At the HSE06 level, a Ca atom occupying an Al lattice site neighboring a Hf atom occupying an Al lattice site in alpha-Al2O3 (charge +1, spin 1/2, about C1 symmetry, nucleus: O with 4 Al at 1.84 to 1.98 Å, 2.79 Å from the atom with the most spin) shows an oxygen-17 hyperfine interaction tensor eigenvalue closest to zero of 0.77 MHz, a ¹⁷O HFC principal value Aii (second largest in magnitude) of 0.82 MHz, a principal component of A(¹⁷O) with the largest absolute value of -12.0 MHz and a core-polarisation term of the isotropic ¹⁷O HFCC of 3.37 MHz.
At the HSE06 level, a W atom occupying a Hf lattice site neighboring H at an interstitial site in monoclinic HfO2 (charge +1, spin 1, about C1 symmetry, nucleus: O with 1 W at 2.12 Å and 3 Hf at 2.15 to 2.27 Å, 2.12 Å from the atom with the most spin) shows an oxygen-17 hyperfine interaction tensor eigenvalue closest to zero of 0.26 MHz, a ¹⁷O HFC principal value Aii (second largest in magnitude) of 4.25 MHz, a principal component of A(¹⁷O) with the largest absolute value of -6.09 MHz and a core-polarisation term of the isotropic ¹⁷O HFCC of 1.65 MHz.
According to HSE06, Al on Si's site next to P on Si's site in HfSiO4 [I41/amd] (charge -1, spin 1/2, about C1 symmetry, nucleus: O with 1 P at 1.60 Å and 2 Hf at 2.24 to 2.27 Å, 1.6 Å from the atom with the most spin) (remark: this charge is never the stable one) has an oxygen-17 hyperfine interaction tensor eigenvalue closest to zero of -11.4 MHz, a ¹⁷O HFC principal value Aii (second largest in magnitude) of -11.7 MHz, a principal component of A(¹⁷O) with the largest absolute value of -23.2 MHz and a core-polarisation term of the isotropic ¹⁷O HFCC of 2.36 MHz.
According to HSE06, Y on Hf's site next to a vacancy of O in HfZrO4 [Pc] (polar orthorhombic phase, Hf and Zr in alternate (001) planes, charge 0, spin 1/2, on the O site with 2 Hf and 1 Zr at a mean 2.11 Å, about C1 symmetry, nucleus: O with 2 Zr at 2.08 to 2.19 Å, 1 Hf at 2.10 Å and 1 Y at 3.02 Å, 4.75 Å from the atom with the most spin) has an oxygen-17 hyperfine interaction tensor eigenvalue closest to zero of -6.64 MHz, a ¹⁷O HFC principal value Aii (second largest in magnitude) of -6.76 MHz, a principal component of A(¹⁷O) with the largest absolute value of -15.5 MHz and a core-polarisation term of the isotropic ¹⁷O HFCC of 2.13 MHz.
At the HSE06 level, Hf on Si's site next to Mg on Si's site in α-quartz SiO2 [P3221] (charge -1, spin 1/2, about C1 symmetry, nucleus: O with 1 Hf at 2.01 Å and 1 Mg at 2.03 Å, with the most spin) (remark: HSE06, which gave the structure, may spread the hole too far) shows an oxygen-17 hyperfine interaction tensor eigenvalue closest to zero of 72.1 MHz, a ¹⁷O HFC principal value Aii (second largest in magnitude) of 73.7 MHz, a principal component of A(¹⁷O) with the largest absolute value of -275 MHz and a core-polarisation term of the isotropic ¹⁷O HFCC of 98.9 MHz.